Q: What does vdW-DF2 give for the (100) surface of Pd2Cu2InSn (space group I4mm) (3.8 Å film)?
A: The density of electronic states g(E) within roughly 0.2 eV on either side of the Fermi level is 0.419 states/eV per atom.

Q: What does r2SCAN+SOC give for the (001) surface of Ti2NbIn (space group Cmcm) (4.7 Å film) (remark: doubtful: the cells may differ in a second way, such as a distortion that only some of them made, so their differences needn't come from the stated change)?
A: The density of electronic states g(E) within roughly 0.2 eV on either side of the Fermi level is 1.156 states/eV per atom.

Q: What does optB88-vdW give for the W5Nb2(0001) surface (space group R-3m, no. 166) (t_film = 19.3 Å)?
A: The density of electronic states g(E) within roughly 0.2 eV on either side of the Fermi level is 0.675 states/eV per atom.

Task: estimate the HISS result for VHfS2Se2 (space group Pm, no. 6).
Answer: density of electronic states g(E) within roughly 0.2 eV on either side of the Fermi level 0.261 states/eV per atom, degree of spin polarisation around E_F 50.48 % and maximum atom-resolved spin moment 1.715 μ_B

Q: What does DFT (PBEsol) give for the Ir3RuLa2(10-10) surface (space group P63/mmc, no. 194) (t_film = 14.1 Å)?
A: The density of electronic states g(E) within roughly 0.2 eV on either side of the Fermi level is 0.865 states/eV per atom.

Task: estimate the DFT (r2SCAN) result for the In2AuNi2(100) surface (space group P4/mbm, no. 127) (t_film = 6.9 Å).
Answer: density of electronic states g(E) within roughly 0.2 eV on either side of the Fermi level 0.611 states/eV per atom

Task: estimate the DFT (PBEsol) result for the Mo2WO6(001) surface (space group P42/mnm, no. 136) (t_film = 4.0 Å).
Answer: density of electronic states g(E) within roughly 0.2 eV on either side of the Fermi level 0.221 states/eV per atom

Q: What does DFT (PBEsol) give for the TlSm(110) surface (space group Pm-3m, no. 221) (t_film = 8.2 Å)?
A: The density of electronic states g(E) within roughly 0.2 eV on either side of the Fermi level is 5.293 states/eV per atom, the degree of spin polarisation around E_F is 87.07 % and the maximum atom-resolved spin moment is 5.784 μ_B.

Q: What does HSE03 give for the Co3Mn3Si2(11-20) surface (space group R3m, no. 160) (t_film = 5.9 Å)?
A: The density of electronic states g(E) within roughly 0.2 eV on either side of the Fermi level is 0.174 states/eV per atom, the degree of spin polarisation around E_F is 71.30 % and the maximum atom-resolved spin moment is 4.125 μ_B.

Q: What does DFT (r2SCAN) give for V2NAs (space group P63/mmc, no. 194)?
A: The density of electronic states g(E) within roughly 0.2 eV on either side of the Fermi level is 0.772 states/eV per atom.

Q: What does hybrid DFT (HSE06) give for the (11-20) surface of Ru2Ir2CuAl3 (space group R-3m) (10.5 Å film)?
A: The density of electronic states g(E) within roughly 0.2 eV on either side of the Fermi level is 0.459 states/eV per atom.

Q: What does v2-sregTM give for the AlInScY(110) surface (space group F-43m, no. 216) (t_film = 7.5 Å)?
A: The density of electronic states g(E) within roughly 0.2 eV on either side of the Fermi level is 1.080 states/eV per atom.

Task: estimate the r2SCAN+SOC result for the Zr2HfN(010) surface (space group Immm, no. 71) (t_film = 8.8 Å).
Answer: density of electronic states g(E) within roughly 0.2 eV on either side of the Fermi level 0.713 states/eV per atom

Q: What does HSE12 give for the (001) surface of VNi3 (space group Pmmn) (8.7 Å film)?
A: The density of electronic states g(E) within roughly 0.2 eV on either side of the Fermi level is 0.444 states/eV per atom.

Task: estimate the DFT (r2SCAN) result for the VTiGe(101) surface (space group P4/nmm, no. 129) (t_film = 9.5 Å).
Answer: density of electronic states g(E) within roughly 0.2 eV on either side of the Fermi level 0.880 states/eV per atom

Q: What does DFT (r2SCAN) give for the Al3AgTi2(010) surface (space group Cmmm, no. 65) (t_film = 18.6 Å)?
A: The density of electronic states g(E) within roughly 0.2 eV on either side of the Fermi level is 0.586 states/eV per atom.